Calculations on BeCd2Zn2Te5 [R3m, #160] with PET-OMat-S (machine-learned potential) yield a shear modulus (VRH average) of 17.88 GPa, a VRH Young's modulus of 46.69 GPa, a C11 of 63.83 GPa, a C12 of 26.25 GPa, a C13 of 25.08 GPa and a C33 of 81.73 GPa.
With PET-OMAD-S+D3(BJ) (machine-learned potential), we obtain for LiBeP [R-3m, #166] a shear modulus (VRH average) of 60.61 GPa, a VRH Young's modulus of 143.3 GPa, a C11 of 176.5 GPa, a C12 of 36.09 GPa, a C13 of 28.56 GPa and a C33 of 142.3 GPa.
With PET-OMat-S (machine-learned potential), we obtain for ZrTaRu [I4mm] a shear modulus (VRH average) of 81.05 GPa, a VRH Young's modulus of 211.5 GPa, a C11 of 300.4 GPa, a C12 of 132.5 GPa, a C13 of 131.2 GPa and a C33 of 243.1 GPa.
With PET-OMAD-S+D3(BJ) (machine-learned potential), we obtain for Be2SeS [Imma, #74] a shear modulus (VRH average) of 31.98 GPa, a VRH Young's modulus of 75.46 GPa, a maximum phonon frequency at Γ (simulation cell) of 675.6 cm⁻¹, a ΔH_mix relative to BeSe (P4/nmm) and BeS (P4/nmm) of 3.296 meV/atom and a Poisson's ratio ν_H in the Hill approximation of 0.180.
With PET-OMat-S (machine-learned potential), we obtain for MgHgZn2S4 [R3m] a shear modulus (VRH average) of 23.77 GPa, a VRH Young's modulus of 62.84 GPa, a C11 of 91.11 GPa, a C12 of 44.11 GPa, a C13 of 37.42 GPa and a C33 of 110.4 GPa.
With DFT-PBEsol, we obtain for Al5As4Sb [I-4m2, #119] a shear modulus (VRH average) of 36.54 GPa, a VRH Young's modulus of 92.93 GPa, a C11 of 124.2 GPa, a C12 of 28.50 GPa and a C13 of 51.23 GPa.
With PET-MAD-S 1.6 (machine-learned potential), we obtain for Cu2In2Sn [P-3m1, #164] a shear modulus (VRH average) of 13.95 GPa, a VRH Young's modulus of 39.20 GPa, a C11 of 104.0 GPa, a C12 of 59.11 GPa, a C13 of 55.91 GPa and a C33 of 79.67 GPa.
With SevenNet-0 (machine-learned potential), we obtain for Sr2CaRuSe6 [I4/m, #87] a shear modulus (VRH average) of 13.57 GPa, a VRH Young's modulus of 37.34 GPa, a C11 of 69.91 GPa, a C12 of 50.98 GPa, a C13 of 30.46 GPa and a C33 of 86.86 GPa.